SiO₂ on Si₀.₇₅Ge₀.₂₅(001) with the in-plane lattice parameter of the Si₀.₇₅Ge₀.₂₅ fixed to that of Si, Si dangling bond (backed by two Si and one Ge, a centre of the Pb family) near the interface, 0.9 Å into the Si0.75Ge0.25 from interface 1, total charge 0, reaction: Si-H + H2O → Si-OH + H2 by HISS + transition-state theory with a kT/h prefactor (remark: one path at one site in one model; an end point may not be fully relaxed; not checked against measurements) => common logarithm of the zero-point-corrected back-reaction rate in s⁻¹ at 125 °C -11.7, common logarithm of the zero-point-corrected back-reaction rate in s⁻¹ at 400 °C -1.4
oxygen vacancy near the a-HfO₂/a-InGa₃Zn₂O₈ interface, 2.6 Å into the amorphous InGa3Zn2O8 from interface 2, total charge +2, reaction: H in the O vacancy + H on a nearby anion → the vacancy + H2 by HSE06 + transition-state theory with a kT/h prefactor (remark: one path at one site in one model; not checked against measurements) => common logarithm of the zero-point-corrected back-reaction rate in s⁻¹ at 125 °C 10.6, common logarithm of the zero-point-corrected back-reaction rate in s⁻¹ at 400 °C 11.8
regular O atom near the a-SiO₂/a-InGaZnO₄ interface, 4.2 Å into the amorphous InGaZnO4 from interface 1, total charge +1, reaction: O-H → H on another O, sought towards the channel's middle by HSE06 + transition-state theory with a kT/h prefactor (remark: one path at one site in one model; not checked against measurements) => common logarithm of the zero-point-corrected back-reaction rate in s⁻¹ at 125 °C 10.0, common logarithm of the zero-point-corrected back-reaction rate in s⁻¹ at 400 °C 11.4
an O vacancy near the interface of amorphous HfO2 on amorphous InGaZnO4, 0.5 Å into the amorphous InGaZnO4 from interface 2, total charge 0, reaction: the O vacancy + H2 → 2 H on its cations by HSE06 + transition-state theory with a kT/h prefactor (remark: one path at one site in one model; the H2 is bound to the site; not checked against measurements) => common logarithm of the zero-point-corrected back-reaction rate in s⁻¹ at 125 °C 4.0, common logarithm of the zero-point-corrected back-reaction rate in s⁻¹ at 400 °C 7.9
Si dangling bond with two Si and one O back bonds near the interface of Si(001) with a HfO₂/SiO₂ stack, 0.6 Å into the Si from interface 1, the upper (001) face of Si against SiO2, total charge +1, reaction: Si-H + H in a bond of the channel → bare Si + H2 by r²SCAN + transition-state theory with a kT/h prefactor (remark: one path at one site in one model; the same calculation in HSE06 missed its lab check) => common logarithm of the zero-point-corrected back-reaction rate in s⁻¹ at 125 °C 3.9, common logarithm of the zero-point-corrected back-reaction rate in s⁻¹ at 400 °C 7.8
As dangling-bond defect (two As–Ga back bonds, one As–Al) in the interfacial region of Al₂O₃ on As-terminated GaAs(001), 1.0 Å into the GaAs from interface 2, the lower As-terminated (001) face of GaAs against Al2O3, total charge 0, reaction: As-H → bare As + H in a nearby bond by r²SCAN + transition-state theory with a kT/h prefactor (remark: one path at one site in one model; the bonds that change differ from those named; the products have a lower arrangement; not checked against measurements) => common logarithm of the zero-point-corrected back-reaction rate in s⁻¹ at 125 °C 7.9, common logarithm of the zero-point-corrected back-reaction rate in s⁻¹ at 400 °C 10.2
O monovacancy close to the am-Al₂O₃/beta-Ga₂O₃(2̄01) heterointerface, 3.3 Å into the β-Ga2O3 from interface 1, total charge +1, reaction: H in the O vacancy → the vacancy + H on a nearby anion by HSE06 + transition-state theory with a kT/h prefactor (remark: one path at one site in one model; the products have a lower arrangement; not checked against measurements) => common logarithm of the zero-point-corrected back-reaction rate in s⁻¹ at 125 °C 9.8, common logarithm of the zero-point-corrected back-reaction rate in s⁻¹ at 400 °C 11.3
O vacancy near the interface of SiO₂ on the (0001) and (000-1) faces of 4H-SiC, 0.9 Å into the amorphous SiO2 from interface 1, the Si face, (0001), of 4H-SiC against SiO2, total charge +1, reaction: Si-H-Si → Si-Si + H on a nearby anion by HSE06 + transition-state theory with a kT/h prefactor (remark: one path at one site in one model; the products have a lower arrangement; not checked against measurements) => common logarithm of the zero-point-corrected back-reaction rate in s⁻¹ at 125 °C -5.0, common logarithm of the zero-point-corrected back-reaction rate in s⁻¹ at 400 °C 2.6
host Hf-O bond close to the interface of an amorphous HfO₂ film on amorphous InGaZn₄O₇, 0.9 Å into the amorphous HfO2 from interface 1, total charge 0, reaction: Hf-O + H2 → Hf-H + H-O by r²SCAN+rVV10 + transition-state theory with a kT/h prefactor (remark: one path at one site in one model; not checked against measurements) => common logarithm of the zero-point-corrected back-reaction rate in s⁻¹ at 125 °C 3.9, common logarithm of the zero-point-corrected back-reaction rate in s⁻¹ at 400 °C 7.8
oxygen vacancy near the a-HfO₂/a-In₂O₃ interface, 0.6 Å into the amorphous In2O3 from interface 1, total charge +1, reaction: H in the O vacancy → the vacancy + H on a nearby anion by r²SCAN + transition-state theory with a kT/h prefactor (remark: one path at one site in one model; the products have a lower arrangement; not checked against measurements) => common logarithm of the zero-point-corrected back-reaction rate in s⁻¹ at 125 °C 0.5, common logarithm of the zero-point-corrected back-reaction rate in s⁻¹ at 400 °C 5.8
SiO₂/Si(110), Si dangling bond (backed by three Si, a centre of the Pb family) near the interface, 0.7 Å into the Si from interface 2, total charge 0, reaction: Si• + HF → Si-F + H by RPBE + transition-state theory with a kT/h prefactor (remark: one path at one site in one model; the released atom ends up bonded, not free; an end point may not be fully relaxed; more than one step, with one saddle converged; not checked against measurements) => common logarithm of the zero-point-corrected back-reaction rate in s⁻¹ at 125 °C 2.5, common logarithm of the zero-point-corrected back-reaction rate in s⁻¹ at 400 °C 7.0
an O vacancy near the interface of HfO2/SiO2 on Si0.75Ge0.25(001) strained to Si, 0.3 Å into the Si0.75Ge0.25 from interface 1, the upper (001) face of Si0.75Ge0.25 against SiO2, total charge +1, reaction: Si-H-Si → Si-Si + H on a nearby anion by HISS + transition-state theory with a kT/h prefactor (remark: one path at one site in one model; the products have a lower arrangement; not checked against measurements) => common logarithm of the zero-point-corrected back-reaction rate in s⁻¹ at 125 °C -4.6, common logarithm of the zero-point-corrected back-reaction rate in s⁻¹ at 400 °C 2.8
regular O atom near the a-Al₂O₃/a-InGaZnO₄ interface, 0.2 Å into the amorphous InGaZnO4 from interface 1, total charge +1, reaction: O-H → H on another O, sought towards the channel's middle by r²SCAN + transition-state theory with a kT/h prefactor (remark: one path at one site in one model; not checked against measurements) => common logarithm of the zero-point-corrected back-reaction rate in s⁻¹ at 125 °C 10.7, common logarithm of the zero-point-corrected back-reaction rate in s⁻¹ at 400 °C 11.8
near-interface N dangling bond back-bonded to two Si for Si₃N₄ on Si(001), 3.1 Å into the amorphous Si3N4 from interface 1, total charge 0, reaction: N• + H2 → N-H + H by HSE06 + transition-state theory with a kT/h prefactor (remark: one path at one site in one model; the products have a lower arrangement; not checked against measurements) => common logarithm of the zero-point-corrected back-reaction rate in s⁻¹ at 125 °C 6.1, common logarithm of the zero-point-corrected back-reaction rate in s⁻¹ at 400 °C 9.1
regular Si-Si bonding site near the interface of Si(001) with Si₄O₅N₂, 0.1 Å into the amorphous Si4O5N2 from interface 2, total charge 0, reaction: Si-Si + HF → Si-F + H-Si by HSE06 + transition-state theory with a kT/h prefactor (remark: one path at one site in one model; not checked against measurements) => common logarithm of the zero-point-corrected back-reaction rate in s⁻¹ at 125 °C -0.1, common logarithm of the zero-point-corrected back-reaction rate in s⁻¹ at 400 °C 5.5
Ge_2Si≡Ge• near SiO₂ on relaxed Si₀.₂₅Ge₀.₇₅(001), 0.5 Å into the Si0.25Ge0.75 from interface 2, total charge +1, reaction: Ge-H + H in a bond of the channel → bare Ge + H2 by HISS + transition-state theory with a kT/h prefactor (remark: one path at one site in one model; the same calculation in HSE06 missed its lab check) => common logarithm of the zero-point-corrected back-reaction rate in s⁻¹ at 125 °C 3.0, common logarithm of the zero-point-corrected back-reaction rate in s⁻¹ at 400 °C 7.3
oxygen vacancy near the a-Al₂O₃/a-In₃GaZn₂O₈ interface, 6.7 Å into the amorphous In3GaZn2O8 from interface 2, total charge 0, reaction: the O vacancy + H2 → 2 H on its cations by r²SCAN + transition-state theory with a kT/h prefactor (remark: one path at one site in one model; an end point may not be fully relaxed; more than one step, with one saddle converged; not checked against measurements) => common logarithm of the zero-point-corrected back-reaction rate in s⁻¹ at 125 °C 4.4, common logarithm of the zero-point-corrected back-reaction rate in s⁻¹ at 400 °C 8.1
N dangling bond (backed by two Si) near the interface of Si₃N₄ on the polar faces of Al₀.₂₅Ga₀.₇₅N, 4.8 Å into the amorphous Si3N4 from interface 2, the N face, (000-1), of Al0.25Ga0.75N against Si3N4, total charge 0, reaction: N• + H2 → N-H + H by LC-ωPBE + transition-state theory with a kT/h prefactor (remark: one path at one site in one model; not checked against measurements) => common logarithm of the zero-point-corrected back-reaction rate in s⁻¹ at 125 °C 4.7, common logarithm of the zero-point-corrected back-reaction rate in s⁻¹ at 400 °C 8.3
O vacancy near the interface of amorphous Al₂O₃ on the (001) surface of bixbyite In₂O₃, 7.2 Å into the bixbyite In2O3 from interface 2, total charge 0, reaction: the O vacancy + H2 → 2 H on its cations by r²SCAN + transition-state theory with a kT/h prefactor (remark: one path at one site in one model; an end point may not be fully relaxed; not checked against measurements) => common logarithm of the zero-point-corrected back-reaction rate in s⁻¹ at 125 °C -2.4, common logarithm of the zero-point-corrected back-reaction rate in s⁻¹ at 400 °C 4.1
Si₂N₂O/Si(001), Si dangling bond (backed by three Si, a centre of the Pb family) near the interface, 0.8 Å into the Si from interface 1, total charge 0, reaction: Si• + H2 → Si-H + H by r²SCAN+rVV10 + transition-state theory with a kT/h prefactor (remark: one path at one site in one model; the released atom ends up bonded, not free; an end point may not be fully relaxed; more than one step, with one saddle converged; the products have a lower arrangement; the same calculation in HSE06 missed its lab check) => common logarithm of the zero-point-corrected back-reaction rate in s⁻¹ at 125 °C 6.3, common logarithm of the zero-point-corrected back-reaction rate in s⁻¹ at 400 °C 9.2
an O vacancy near the interface of amorphous Al2O3 on amorphous InGa3Zn2O8, 5.1 Å into the amorphous Al2O3 from interface 2, total charge 0, reaction: the O vacancy + H2 → 2 H on its cations by HSE06 + transition-state theory with a kT/h prefactor (remark: one path at one site in one model; not checked against measurements) => common logarithm of the zero-point-corrected back-reaction rate in s⁻¹ at 125 °C -9.1, common logarithm of the zero-point-corrected back-reaction rate in s⁻¹ at 400 °C 0.1
Si DB with Si_2O backbonding near the Al₂O₃/Si(001) interface, 0.6 Å into the Si from interface 1, the upper (001) face of Si against Al2O3, total charge 0, reaction: Si• + H2O → Si-OH + H by RPBE + transition-state theory with a kT/h prefactor (remark: one path at one site in one model; the released atom ends up bonded, not free; an end point may not be fully relaxed; more than one step, with one saddle converged; not checked against measurements) => common logarithm of the zero-point-corrected back-reaction rate in s⁻¹ at 125 °C 7.1, common logarithm of the zero-point-corrected back-reaction rate in s⁻¹ at 400 °C 9.7
vacant O site near the interface of (001)-oriented monoclinic HfO₂ on amorphous SiO₂, 2.2 Å into the amorphous SiO2 from interface 1, total charge 0, reaction: among the atoms of Si-Si + a free H atom, a step that breaks Si-Si and Si-O and forms Si-H by r²SCAN + transition-state theory with a kT/h prefactor (remark: one path at one site in one model; a more direct path may be much lower; not checked against measurements) => common logarithm of the zero-point-corrected back-reaction rate in s⁻¹ at 125 °C -1.6, common logarithm of the zero-point-corrected back-reaction rate in s⁻¹ at 400 °C 4.5
an O vacancy near the interface of GeO2 on Ge(001), 0.6 Å into the amorphous GeO2 from interface 1, total charge 0, reaction: Ge-Ge + HF → Ge-F + H-Ge by HISS + transition-state theory with a kT/h prefactor (remark: one path at one site in one model; the bonds that change differ from those named; may include a change elsewhere in the stack; the products have a lower arrangement; not checked against measurements) => common logarithm of the zero-point-corrected back-reaction rate in s⁻¹ at 125 °C -13.4, common logarithm of the zero-point-corrected back-reaction rate in s⁻¹ at 400 °C -2.4